Computed values

With optB88-vdW, we obtain for Li<sub>5</sub>TaO<sub>5</sub> (C2/m) (uniaxial strain ε = +0.8% along [100]) a theoretical energy band gap of 3.7 eV.
With DFT-r2SCAN, we obtain for Na3As-type Li<sub>3</sub>P (remark: without LO-TO splitting) a highest-frequency Γ mode without LO–TO splitting of 493 cm⁻¹.